Simulation summary

With HSE, we obtain for a substitutional fluorine impurity (F_O) in an amorphous oxide of In and Zn in the atomic ratio 1:2 (remark: a learned potential made the glass; not checked against measurements) an intersite standard deviation of the energy change on filling the oxygen vacancy (per ½F2 consumed, vacant site charge +2, filled site charge +1, εF at the CBM) of 0.65 eV.
Calculations on the gas-phase dissociation BiPh3 → BiPh2 + Ph with PBE0-D3(BJ)//ωB97X-D3(BJ) (remark: not checked against measurements) yield a bond dissociation energy at 0 K of 2.61 eV.
Calculations on a Re substitutional on Zr (ReZr) in m-zirconia (net magnetization 2 μB (q = +1), 3 μB (q = 0)) with HSE (remark: a lower electronic state was found; the host also self-traps holes; such values missed their lab check) yield a free-to-bound emission linewidth at 0 K (hole capture in charge state 0) of 0.45 eV.
With HSE06 on r²SCAN geometries, we obtain for an O atom (bonded to 2 In, 1 Ga and 1 Zn; to 2 In and 1 Ga without the defect; 2.58 Å from the defect) at an O vacancy holding one H (charge +1; as H on metal; the missing O was bonded to 2 In, 1 Ga and 1 Zn; nearest metals Zn at 1.8 Å, In at 2.0 Å, In at 2.1 Å, Ga at 2.8 Å and Ga at 3.5 Å) in amorphous In-Ga-Zn-O (In:Ga:Zn = 3:1:2) (remark: such values missed their lab check; a learned potential made the glass) a C_Q(¹⁷O) of 3.10 MHz.
With rev-vdW-DF2, we obtain for Ti(cyclo[CCHCHCHCH]) adsorbed on Al-terminated Al3Ti(110) a shortest Ti_ads–Ti_surf distance of 2.58 Å, a minimum adsorbate–surface Ti–Al distance of 2.76 Å, a minimum adsorbate–surface C–Al distance of 2.00 Å, a length of the longest Ti-C bond within the adsorbed species of 2.41 Å and a r_max(C–C), adsorbate-internal bonds of 1.45 Å.
Calculations on the vacancy–vacancy complex (VO–VZr) in HZO (HfZrO4) (space group No. 7) (polar orthorhombic phase, Hf and Zr in alternate (001) planes, charge -1, spin 1/2, on the O site with 1 Hf and 2 Zr at a mean 2.11 Å, about C1 symmetry, nucleus: O with 2 Hf at 2.09 Å, 1 O at 2.21 Å and 1 Zr at 2.73 Å, with the most spin) with HSE (remark: this charge is never the stable one) yield a ¹⁷O A-tensor eigenvalue of smallest magnitude of 64.4 MHz, an intermediate-magnitude principal value of the ¹⁷O hyperfine tensor of 66.3 MHz, a principal component of A(¹⁷O) with the largest absolute value of -264 MHz and a core spin-polarisation contribution to A_iso(¹⁷O) of 94.6 MHz.
Calculations on Li2ZnSi (space group P63/mmc) (r2SCAN structure) with PBEsol + Boltzmann transport with a constant mean free path (remark: the same calculation in r2SCAN missed its lab check; so anisotropic that a polycrystal's value can lie far from the mean) yield a weak-field ordinary Hall coefficient at 295 K with the magnetic field along the a axis of -17.1 ×10⁻¹⁰ m³/C, a low-field ordinary Hall coeff. (295 K, B ∥ c, n-type negative) of 16.5 ×10⁻¹⁰ m³/C and a direction-averaged initial slope dρ_H/dB of the ordinary Hall resistivity at 295 K (negative if electron-like) of -5.93 ×10⁻¹⁰ m³/C.
Calculations on H segregated at the fcc Rh Σ5 (310)[001] symmetric tilt GB (interstitial occupancy, solute areal density of 4.38×10¹⁴ cm⁻²) with r²SCAN + Landauer transport (remark: this method missed its lab check on pure metals' clean boundaries; may not be converged) yield a solute-induced increase in specific grain boundary resistance of 0.012 fΩ m², a specific resistance of 0.537 fΩ m², a R̄ of 56.0 % and a Landauer G/A of 1.042 ×10¹⁵ S/m².
Calculations on interstitial Cl (Cl_i) in zinc-blende gallium arsenide (using elemental reference phases for the atomic chemical potentials) with r²SCAN with HSE06 band edges (remark: a lower state may be missing; not checked against measurements) yield a formation energy ΔEf with the Fermi level at the center of the bandgap of 1.85 eV and a preferred defect charge q with the electron chemical potential at mid-gap of 1 e.
With PBEsol ΔSCF on r²SCAN geometries, we obtain for an added O atom (bonded to 5 Ti at 2.08 to 2.20 Å; 2.3 Å into the electrode from the electrode's outer plane) at interstitial O (2.3 Å into the electrode from the electrode's outer plane) in a stack of TiN(001)/a-HfO2/TiN(001) stack with 5.2 extra O atoms per nm² (remark: atoms' shifts narrowly missed their lab check; one small model of the interface; the stack has a lower, rebuilt form; includes a wider rearrangement of the stack; the shift's zero is unsure by a few tenths of an eV; includes this model's interface dipole) an O 1s core-level shift relative to the mean binding energy 3 to 5.5 Å from the metal in defect-free amorphous HfO2 of 0.78 eV, an O 1s binding energy shift due to initial-state effects, taking as reference the mean line 3 to 5.5 Å from the metal in the defect-free amorphous HfO2 layer of 1.69 eV and a core-hole screening contribution to the O 1s binding energy shift, referenced to the average over sites 3–5.5 Å from the metal in defect-free a-HfO2 of -0.91 eV.
Calculations on solid Ti2(C6H15NSi)2(NMe2)4 (C6H15NSi has SMILES CC[Si]([N-2])(CC)CC) (molecular crystal, sp. gr. P21/c, Z(primitive) = 2) with rev-vdW-DF2 (remark: this method missed its lab check on differences between like compounds; melting and decomposition are ignored; this method overstates metal-organics' vapor pressures, on average over tenfold; this functional's sublimation energies depend on the pseudopotentials) yield a log10 vapour pressure (Pa) at 25 °C of -8.9, a log10 vapour pressure (Pa) at 200 °C of 0.7, a log10 vapour pressure (Pa) at 250 °C of 2.3, a log10 vapour pressure (Pa) at 300 °C of 3.5 and a T_sub at a vapor pressure of 1 Torr of 519 K.
Calculations on the aqueous cleavage of the Si-C bond of SiF-CH2 at a corner of the cage Si4(CH2)6, whose other corners bear H (a cluster model of SiC) by acid hydrolysis with H3O⁺ (3 extra explicit H2O, [etchant] = 1 M, direct, adduct-free alternative to the lowest pathway found) with PBE0-D3(BJ)/SMD//B3LYP-D4 (remark: this method missed its lab check; rough, as a constrained structure stands in for a saddle; probably too high, as the hydronium must stay beside the bond) yield a ΔG‡(25 °C, largest rise from reactants or any earlier minimum) of 195.3 kJ/mol.
With B2GP-PLYP-D3(BJ)//ωB97X-D3(BJ), we obtain for dissociative electron ionisation of an isolated CH2BrI molecule giving neutral CH2Br, I⁺ and 2 outgoing electrons (remark: this method's mean absolute error is over its lab check's limit) a thermochemical threshold Eth(0 K) of 12.37 eV.
With binary-encounter-Bethe (BEB) theory on Hartree-Fock orbitals with an ωB97M-V threshold, we obtain for gaseous AlH(iBu) (name: hydrido(isobutyl)aluminium) (remark: not checked against measurements) a peak electron-impact TICS of 14.7 Å² and an electron impact energy at maximum σ_ion of 66 eV.
Calculations on Au on Si's site next to interstitial H in diamond cubic Si (space group Fd-3m) (net spin 1 μB at charge -1 and 0 μB at charge -2) with HISS (remark: this method missed its lab check) yield a (-1/-2) charge transition level above the VBM of 1.21 eV and a (-1/-2) charge transition level below the CBM of 0.21 eV.
With r²SCAN, we obtain for wz-GaN with a cation-site Gd concentration of 50% (zero external stress, random alloy modelled by one Ga24Gd24N48 SQS) (remark: not checked against measurements) a vL along c at constant D of 5.28 km/s.
Calculations on CH3OH(a) → CH2OH(a) + H(a) on the Ir(111) surface with a preadsorbed fluorine density of 13.6 atoms/nm² (surface cell area 1.03 nm²) with optB88-vdW//rev-vdW-DF2 (remark: the same calculation in rev-vdW-DF2 missed its lab check on clean surfaces' barriers) yield an activation barrier relative to the adsorbed reactant of 0.78 eV, a reverse activation barrier from the separately adsorbed products of 0.66 eV and a TS energy shift, covered minus clean surface, gas-referenced of -1.35 eV.
With LAK on r²SCAN geometries, we obtain for a Zn atom (bonded to 4 O; 2.28 Å from the defect) at interstitial H (charge -1; as a hydroxyl; nearest metals Zn at 2.3 Å, Ga at 2.5 Å, Ga at 2.5 Å, Zn at 2.6 Å and Zn at 2.8 Å) in amorphous In-Ga-Zn-O (In:Ga:Zn = 2:1:2) (remark: such values missed their lab check; a learned potential made the glass; metals trap two of the electrons, and in HSE06 such forms are almost never as stable as charge +1) an electric quadrupole interaction constant C_Q(⁶⁷Zn) of 21.1 MHz.
With r²SCAN+rVV10, we obtain for the perovskite polymorph of SrZrO3 (biaxially strained (001) film, ε = 0%, Pnma structure, pseudocubic axes apc ≤ bpc) (remark: this method missed its lab check; r2SCAN+rVV10 missed a lab check of how strain shifts anatase's soft mode) a soft-mode frequency along the a axis of 146 cm-1, a soft TO mode frequency for E ∥ b of 116 cm-1, a soft-mode frequency (E ∥ c) of 146 cm-1, a soft-mode dielectric strength normalised to the sum over all polar phonons (E ∥ a) of 0.13, a soft-mode fraction of the ionic dielectric constant along b of 0.28 and a fraction of the c-axis ionic permittivity due to the soft mode of 0.16.
Calculations on the P–C complex (P_C–C_i) in 4H-silicon carbide (4H polytype, charge +1, C1 symmetry, local vibrational mode: the highest of 2, mainly a stretch of C-C) with r²SCAN yield a mode kinetic energy fraction on the defect C of 0.55, a proportion of the vibrational mode's kinetic energy localised on one carbon atom 1.48 Å from the defect's carbon of 0.38, a fraction of the mode's kinetic energy on a Si atom 1.88 Å from the defect's C atom of 0.03 and an angle of the mode eigenvector to the crystallographic c axis at the defect's carbon atom of 84 °.
With ωB97M-V without VV10//ωB97X-D3(BJ), we obtain for gaseous GaMe(OSiH3) (name: methyl(siloxo)gallium) a net dipole moment of 2.10 D.
Calculations on a Zn atom (bonded to 4 O; 2.88 Å from the defect) at an O vacancy holding two H (charge +2; as one H on metal and a hydroxyl; the missing O was bonded to 2 In and 1 Ga; nearest metals Ga at 1.7 Å, In at 2.1 Å, Zn at 3.2 Å, In at 3.3 Å and Zn at 3.4 Å) in amorphous In-Ga-Zn-O (In:Ga:Zn = 5:1:6) with HSE06 on r²SCAN geometries (remark: such values missed their lab check; a learned potential made the glass) yield an electric quadrupole interaction constant C_Q(⁶⁷Zn) of 11.4 MHz.
With r²SCAN+rVV10, we obtain for a B atom (bonded to 3 H, and to 2 Ni and Al of the surface) of intact adsorbed BH3 on bare NiAl(110) surface (surface coverage 1.08 nm⁻²) a minimum B–H bond length of 1.20 Å, a B-H bond length (max) of 1.31 Å, a minimum adsorbate–substrate bond length d(B–Ni) of 2.13 Å, a d_max(B–Ni_surf) of 2.18 Å, a length of the B-Al bond to the substrate of 2.21 Å and a height relative to the topmost heavy atom of the surface before adsorption of 1.5 Å.
Calculations on an N atom (bonded to H, N and C) of gaseous methylhydrazine (MeNHNH2) (gas phase, single molecule) with r²SCAN on r²SCAN+rVV10 geometries yield a ground-state Bader charge of N of -0.76 e and a N Bader charge (core-hole state, incl. hole charge) of -0.84 e.